First-principles data

Task: estimate the PET-MAD corrected by r2SCAN, by classical dynamics result for Cu2ZrGeS4 in No. 6 (element: Cu, temperature: 600, vacancies: 0) (remark: an upper limit).
Answer: log Cu tracer diffusivity (or upper bound) in the defect-free crystal at 600 K -7.05 log₁₀ of cm²/s and log₁₀ σ_Cu (ionic, 600 K, perfect crystal, MD with DFT-corrected potential, value or upper limit) -2.25 S/cm

Task: estimate the PET-MAD corrected by r2SCAN, by classical dynamics result for TlCu4Se3 in P4/mmm (element: Cu, temperature: 600, vacancies: 0).
Answer: log Cu tracer diffusivity (or upper bound) in the defect-free crystal at 600 K -7.00 log₁₀ of cm²/s and E$_{a}$ for Cu diffusion (perfect lattice, DFT-corrected MLIP-MD) 0.59 eV

Task: estimate the PET-MAD corrected by r2SCAN, by classical dynamics result for the potassium bismuth copper sulfide KBi$_{2}$CuS$_{4}$ in Cmc2$_{1}$ (element: Cu, temperature: 600, vacancies: 0) (remark: an upper limit).
Answer: log Cu tracer diffusivity (or upper bound) in the defect-free crystal at 600 K -8.00 log₁₀ of cm²/s and log₁₀ σ_Cu (ionic, 600 K, perfect crystal, MD with DFT-corrected potential, value or upper limit) -3.83 S/cm

Q: What does PET-MAD corrected by r2SCAN+rVV10, by classical dynamics give for the thallium copper scandium chloride Tl$_{2}$CuScCl$_{6}$ in R3 (element: Cu, temperature: 600, vacancies: 0)?
A: The log Cu tracer diffusivity (or upper bound) in the defect-free crystal at 600 K is -5.29 log₁₀ of cm²/s, the log₁₀ σ_Cu (ionic, 600 K, perfect crystal, MD with DFT-corrected potential, value or upper limit) is -1.20 S/cm and the E$_{a}$ for Cu diffusion (perfect lattice, DFT-corrected MLIP-MD) is 0.27 eV.